Calculations on a Si atom (bonded to 3 O at 1.62 to 1.67 Å and 1 Si at 2.42 Å; 1.3 Å from the defect's centre; 1.1 Å into the amorphous SiO2 from the SiO2/Hf0.5Zr0.5O2 interface nearest the channel's lower face) at an O vacancy (charge 0; 2.3 Å into the amorphous SiO2 from the SiO2/Hf0.5Zr0.5O2 interface nearest the channel's lower face) in a stack of Hf₀.₅Zr₀.₅O₂/SiO₂/Si(001) with HSE06 ΔSCF (remark: atoms' shifts narrowly missed their lab check; one small model of the interface; includes a wider rearrangement of the stack; the frozen core made Si's shifts 12% too large in test molecules; includes this model's interface dipole) yield a BE(Si 2p) − mean BE(Si 2p inside defect-free Si) of 2.79 eV.
Calculations on a Si atom (bonded to 1 H at 1.46 Å and 3 C at 1.87 to 1.92 Å; bonded to the added H; 0.8 Å into the 4H-SiC from the interface at the Si face (0001) of 4H-SiC) at an O vacancy with added 2 H (charge 0; 1.0 Å into the amorphous SiO2 from the interface at the Si face (0001) of 4H-SiC) in a stack of SiO₂ on 4H-SiC(0001) and (000-1) with r2SCAN ΔSCF on HSE06 geometries (remark: atoms' shifts narrowly missed their lab check; one small model of the interface; the frozen core made Si's shifts 12% too large in test molecules) yield a Si 2p XPS chemical shift from the mean binding energy in the defect-free 4H-SiC interior of -0.18 eV.
With r2SCAN ΔSCF on HSE06 geometries, we obtain for a Si atom (bonded to 2 O at 1.64 to 1.65 Å and 2 Si at 2.28 to 2.32 Å; bonded to the added O; 1.2 Å into the Si from the interface) at interstitial O (charge 0; 0.5 Å into the Si from the interface) in a stack of Si4O5N2 on Si(001) (remark: atoms' shifts narrowly missed their lab check; one small model of the interface; the frozen core made Si's shifts 12% too large in test molecules) a BE(Si 2p) − mean BE(Si 2p inside defect-free Si) of 1.44 eV.
Calculations on a Si atom (bonded to 3 O at 1.62 to 1.65 Å and 1 C at 1.83 Å; bonded to the added C; 3.2 Å into the amorphous SiO2 from the interface) at a Si dangling bond (backed by three O) with added CH3 (charge 0; 2.8 Å into the amorphous SiO2 from the interface) in a stack of SiO₂/Si(001) with HSE06 ΔSCF (remark: atoms' shifts narrowly missed their lab check; one small model of the interface; the frozen core made Si's shifts 12% too large in test molecules) yield a Si 2p core-level shift (CLS) referenced to the same atom in the defect-free cell of -0.30 eV.
Calculations on a Si atom (bonded to 2 O at 1.57 to 1.67 Å, 1 N at 1.80 Å and 1 Si at 2.37 Å; 1.5 Å from the defect's centre; 1.0 Å into the amorphous SiO2 from the interface at the N face (000-1) of GaN) at an O vacancy (charge 0; 1.3 Å into the amorphous SiO2 from the interface at the N face (000-1) of GaN) in a stack of slab of GaN with SiO₂-covered polar faces with r2SCAN ΔSCF on HSE06 geometries (remark: atoms' shifts narrowly missed their lab check; one small model of the interface; the frozen core made Si's shifts 12% too large in test molecules) yield a ΔBE(Si 2p) vs. the interior mean of defect-free amorphous SiO₂ of -1.67 eV.
With PBEsol ΔSCF on r2SCAN geometries, we obtain for a F–vacancy defect pair (FO–VO) in zircon-type ZrSiO₄ (charge +1, atom: Si with 2 O at 1.64 to 1.65 Å and 1 F at 1.78 Å, 1.3 Å from the defect) (remark: such values missed their lab check; the frozen core may make Si's shifts 10 to 20% too large) a ΔEB(Si 2p) relative to the perfect crystal of 0.01 eV.
Calculations on a Si atom (bonded to 1 F at 1.57 Å, 1 O at 1.66 Å and 2 N at 1.69 to 1.74 Å; bonded to the added F; 3.4 Å into the amorphous Si2N2O from the interface) at a Si dangling bond (backed by two N and one O) with added F (charge 0; 3.2 Å into the amorphous Si2N2O from the interface) in a stack of Si₂N₂O/Si(001) with HSE06 ΔSCF (remark: atoms' shifts narrowly missed their lab check; one small model of the interface; the frozen core made Si's shifts 12% too large in test molecules) yield a Si 2p core-level shift (CLS) referenced to the same atom in the defect-free cell of 1.14 eV.
With HSE06 ΔSCF, we obtain for a Si atom (bonded to 2 H at 1.48 to 1.49 Å, 1 O at 1.64 Å and 1 Ge at 2.38 Å; bonded to the added H; 0.2 Å into the amorphous SiO2 from the Si0.75Ge0.25/SiO2 interface at the channel's lower face) at interstitial H (charge 0; spin moment 1 μB; 1.4 Å into the amorphous SiO2 from the Si0.75Ge0.25/SiO2 interface at the channel's lower face) in a stack of HfO2/SiO2 on Si0.75Ge0.25(001) strained to Si (remark: atoms' shifts narrowly missed their lab check; one small model of the interface; the alloy is an ordered stand-in; the mean of any spin-split line; the frozen core made Si's shifts 12% too large in test molecules) a Si 2p core-level shift (CLS) referenced to the same atom in the defect-free cell of 0.19 eV.
With PBEsol ΔSCF on HSE06 geometries, we obtain for a Si atom (bonded to 4 Si at 2.35 to 2.42 Å; 1.3 Å from the defect's centre; 0.5 Å into the Si0.75Ge0.25 from the interface) at an O vacancy (charge 0; 0.6 Å into the amorphous SiO2 from the interface) in a stack of SiO₂/strained-Si₀.₇₅Ge₀.₂₅(110) (in-plane lattice constant of Si) (remark: atoms' shifts narrowly missed their lab check; one small model of the interface; the frozen core made Si's shifts 12% too large in test molecules) a Si 2p binding energy minus its average over interior sites of the Si₀.₇₅Ge₀.₂₅ without the defect of 0.01 eV, a ΔE_init(Si 2p) relative to the mean binding energy inside defect-free Si₀.₇₅Ge₀.₂₅ of -0.17 eV and a Si 2p core-level shift due to final-state screening, measured from the interior average of the Si₀.₇₅Ge₀.₂₅ with the defect absent of 0.18 eV.
Calculations on a Si atom (bonded to 4 N at 1.65 to 1.86 Å; 3.3 Å from the defect's centre; 5.1 Å into the amorphous Si3N4 from the interface at the metal face (0001) of Al0.25Ga0.75N) at interstitial H (charge +1; 4.7 Å into the amorphous Si3N4 from the interface at the N face (000-1) of Al0.25Ga0.75N) in a stack of slab of Al₀.₂₅Ga₀.₇₅N with Si₃N₄-covered polar faces with PBEsol ΔSCF on HSE06 geometries (remark: atoms' shifts narrowly missed their lab check; one small model of the interface; the frozen core made Si's shifts 12% too large in test molecules) yield a ΔBE(Si 2p) vs. the interior mean of defect-free amorphous Si₃N₄ of 0.62 eV, an initial-state term of the Si 2p XPS chemical shift, measured from the mean peak position within the amorphous Si₃N₄ layer of the model without the defect of 0.72 eV and a ΔBE(Si 2p), final-state component, w.r.t. avg. BE inside defect-free a-Si₃N₄ of -0.10 eV.
With PBEsol ΔSCF on HSE06 geometries, we obtain for a Si atom (bonded to 4 N at 1.72 to 1.94 Å; 0.0 Å from the defect's centre; 0.6 Å into the amorphous Si3N4 from the interface at the N face (000-1) of GaN) at a Si dangling bond (backed by three N) (charge +1; 0.6 Å into the amorphous Si3N4 from the interface at the N face (000-1) of GaN) in a stack of Si3N4 on the polar faces of GaN (remark: atoms' shifts narrowly missed their lab check; one small model of the interface; the frozen core made Si's shifts 12% too large in test molecules) a Si 2p core-level shift (CLS) referenced to the same atom in the defect-free cell of 0.94 eV, a Si 2p core-level shift in the initial-state approximation, with respect to the same atom in the absence of the defect of 1.10 eV and a final-state relaxation contribution to the Si 2p BE shift vs. the same atom with no defect of -0.16 eV.
With r2SCAN ΔSCF on HSE06 geometries, we obtain for a Si atom (bonded to 4 O at 1.58 to 1.68 Å; 3.3 Å from the defect's centre; 0.3 Å into the amorphous SiO2 from the interface) at an O vacancy (charge +2; 3.2 Å into the amorphous SiO2 from the interface) in a stack of amorphous InGaZnO₄ with an amorphous SiO₂ overlayer (remark: atoms' shifts narrowly missed their lab check; one small model of the interface; includes a wider rearrangement of the stack; atoms move off their sites; the frozen core made Si's shifts 12% too large in test molecules) a ΔBE(Si 2p) vs. the interior mean of defect-free amorphous SiO₂ of 0.00 eV.
With r2SCAN ΔSCF on HSE06 geometries, we obtain for a Si atom (bonded to 1 H at 1.70 Å and 4 Si at 2.35 to 2.54 Å; bonded to the added H; 0.9 Å into the Si from the interface) at interstitial H (charge -1; 1.9 Å into the Si from the interface) in a stack of coherently strained Si on Si₀.₇₅Ge₀.₂₅(001) (remark: atoms' shifts narrowly missed their lab check; one small model of the interface; the frozen core made Si's shifts 12% too large in test molecules; includes this model's interface dipole) a Si 2p binding energy minus its average over interior sites of the Si₀.₇₅Ge₀.₂₅ without the defect of -0.42 eV.
Calculations on Mg on In's site next to Si on In's site in zinc-blende InP (F-43m) (charge 0, atom: Si with 4 P at 2.27 to 2.30 Å, part of the defect) with HSE06 ΔSCF on r2SCAN geometries (remark: such values missed their lab check; one k-point can split like atoms by about 0.3 eV; the frozen core may make Si's shifts 10 to 20% too large) yield a Si 2p binding energy minus that of silicon substituting for indium in charge state +1 of -0.29 eV.
Calculations on a Be–Cl defect pair (BeSi–ClC) in 4H-SiC (No. 186) (4H polytype, charge -1, on the Si site with 4 C at 1.88 to 1.89 Å and the C site with 4 Si at 1.88 to 1.90 Å, atom: Si with 3 C at 1.85 Å and 3 Si at 2.47 to 2.49 Å, 2.6 Å from the defect) with HSE06 ΔSCF on r2SCAN geometries (remark: such values missed their lab check; the frozen core may make Si's shifts 10 to 20% too large) yield a silicon 2p core-electron binding energy minus its value at the same site in the defect-free lattice of -1.53 eV and a Si 2p binding energy minus its site-averaged value in the defect-free lattice of -1.55 eV.
Calculations on a Si atom (bonded to 1 N at 1.83 Å and 3 Si at 2.34 to 2.47 Å; bonded to the added N; 1.7 Å into the Si from the interface) at a Si dangling bond (backed by three Si) with N in place of the Si (charge 0; 1.0 Å into the Si from the interface) in a stack of HfO₂/Si(001) with PBEsol ΔSCF on HSE06 geometries (remark: atoms' shifts narrowly missed their lab check; one small model of the interface; the frozen core made Si's shifts 12% too large in test molecules) yield a Si 2p core-level shift (CLS) referenced to the same atom in the defect-free cell of 0.82 eV, a Si 2p core-level shift in the initial-state approximation, with respect to the same atom in the absence of the defect of 0.86 eV and a final-state relaxation contribution to the Si 2p BE shift vs. the same atom with no defect of -0.04 eV.
Calculations on a Be–Si defect pair (BeGa–SiGa) in β-Ga₂O₃ (No. 12) (charge 0, on the Ga site with 4 O at 1.84 to 1.87 Å, atom: Si with 4 O at 1.64 to 1.67 Å, part of the defect) with HSE06 ΔSCF on r2SCAN geometries (remark: such values missed their lab check; the frozen core may make Si's shifts 10 to 20% too large) yield a Si 2p binding energy minus that of silicon substituting for gallium in charge state +1 of -0.42 eV.
Calculations on a Si atom (bonded to 4 O at 1.56 to 1.69 Å; 2.9 Å from the defect's centre; 1.0 Å into the amorphous SiO2 from the interface) at an O vacancy with added Cl (charge +1; 0.1 Å into the amorphous SiO2 from the interface) in a stack of orthorhombic Hf₀.₅Zr₀.₅O₂(100) slab supported on non-crystalline SiO₂ with HSE06 ΔSCF (remark: atoms' shifts narrowly missed their lab check; one small model of the interface; the alloy is an ordered stand-in; the frozen core made Si's shifts 12% too large in test molecules) yield a Si 2p core-level shift (CLS) referenced to the same atom in the defect-free cell of 0.53 eV.